DFT results

Cs4NaSnWO3F9 (P3m1) by HSE06 -> calculated band gap 4.49 eV
Zn3BeTe4 (No. 215) by HSEsol -> calculated band gap 2.71 eV
Zr4BN2 (Cmcm) by HSE06 -> calculated band gap 0.00 eV
CuAlSi2TeSe5 (No. 3) by r2SCAN+rVV10 -> calculated band gap 1.31 eV